DFT results

Compound & Case & Method & Remark & Bader charge of the reacting W atom at the transition state [e] & Bader charge of the reacting C atom at the transition state [e] & Bader charge of the reacting H atom at the transition state [e] \\
\hline
clean W(110) & reaction Hf(MeCp)2Me(OMe) → C14H19HfO* + H* (by C-H scission; Hf(MeCp)2Me(OMe) = methoxo(methyl)bis(methylcyclopentadienyl)hafnium) at a full inhibitor layer of (dimethylamino)trimethylsilane (bound by SiMe3(NMe2) → SiC5H14N* + ½ H2; 2.0 per nm²), simulation cell cross-section 1.48 nm² & r2SCAN+rVV10 & the inhibitors move aside, over an unknown barrier & 0.37 & -0.59 & -0.15 \\